bare Ge(001)-(2×1) surface, biaxial strain −3.0%, reaction SiHCl3(g) → SiHCl2* + Cl* (dissociative adsorption; the two halves go to the two atoms of one dimer) at whichever two nearby dimer atoms give the lowest path (bare Ge and bare Ge), 2.41 nm² cell; r2SCAN+rVV10 (remark: this method missed its lab check on barriers); forward reaction barrier from the adsorbed state: 0.40 eV; transition-state energy relative to the separated reactants: 0.00 eV; energy barrier of the reverse step: 1.60 eV; energetic span of the reaction path (largest rise from any state to a later one): 0.40 eV
c-silicon, Ge-Zn pair (Ge$_{Si}$–Zn$_{Si}$), charge +1, spin 3/2, about C3v symmetry, nucleus: Zn with 3 Si at 2.44 to 2.45 Å and 1 Ge at 2.49 Å, part of the defect and with the most spin; r2SCAN on HSE06 geometries (remark: the ground state is unsure; probably depends on the cell's size; sensitive to the k-mesh; the isotropic part lacks core polarization); ⁶⁷Zn Fermi contact parameter a: -13.5 MHz; axial hyperfine parameter b(⁶⁷Zn) (where A∥ = a + 2b): 0.05 MHz